KOsO2F2 in #20 by r2SCAN+rVV10 → theoretical band gap 0.2 eV
MnTiO2F4 in #1 by r2SCAN+U → bulk modulus 47 GPa
Li2Ni3Te2O12 in #148 by r²SCAN → density 5.56 g/cm³, energy above competing phases -14 meV/atom, cohesive energy 4.21 eV/atom
K2AgVS4 in #70 by r2SCAN+rVV10 → density 2.99 g/cm³, energy above competing phases -23 meV/atom, cohesive energy 3.89 eV/atom
MnCo4Al8 in #139 by r²SCAN → net moment 0.4 μB per atom
SrRe4P2 in #65 by r²SCAN → energy of formation -0.5 eV per atom
SrSiO3 in P212121 by DD-r2SCANH with spin-orbit coupling → theoretical band gap 8.6 eV
Ba2BC2N2(CN) in Cm, compare: mixture by PBE against the same mixture → energy in PBE above the mixture of its competing phases 357 meV per atom
PbTi3O7 in P21/m by DD-r2SCANH with spin-orbit coupling → excess of the least direct gap over the band gap by DD-r2SCANH 0.36 eV
Cd2(OH)3F in #44 by r2SCAN+D4 → net moment 0.0 μB per atom
KTlO2 in #166 by r2SCAN+rVV10 → volume 15 Å³ per atom
ScNiAl in #63 by PBE → energy of formation -0.6 eV per atom
CaNbN2 in R-3m by derived from the RPA on formation and cohesion (on PBEsol's orbitals) → formation energy per N atom by the RPA -2.38 eV
GdAg4In in P63mc by r²SCAN → net moment 0.0 μB per atom
K3BP2 in #15 by HSE06 → theoretical least direct gap 2.63 eV, density 1.79 g/cm³, energy above competing phases -79 meV/atom [experiment: K3BP2 (monoclinic): density 1.802 g/cm³ (single crystal, X-ray density)]
MgH2 in Fm-3m by r²SCAN → density 1.65 g/cm³, cohesive energy 2.28 eV/atom, states at Fermi level 0.06 per eV per atom [experiment: MgH2 (P42/mnm): cohesive energy 658.3 kJ/mol, or 2.274 eV per atom (enthalpy of atomisation at 298 K); MgH2 (tetragonal, P42/mnm): density 1.45 g/cm³ (298 K)]
Tl2CdSe2 in #72 by r2SCAN+rVV10 → volume 30 Å³ per atom
PbBiO2Br in Cmcm by r2SCANh → volume 21 Å³ per atom
BiBO3 in #33 by r2SCAN+rVV10 → density 7.54 g/cm³, energy above competing phases 50 meV/atom, cohesive energy 5.47 eV/atom
BaAuO2Br in Ama2 by r2SCAN+rVV10 → net moment 0.0 μB per atom
Li3MnF5 in Cc by PBE → largest atomic moment 4.06 μB, magnetisation 0.00 T, lead of parallel spins over the best other order -3 meV per magnetic atom
Fe8Rh3Al in Imm2 by r²SCAN → energy of formation -0.3 eV per atom
Rb2BeCo2S4 in #134 by r²SCAN → net moment 0.0 μB per atom
ScV2Al4 in I4/mmm by r²SCAN → energy of formation -0.4 eV per atom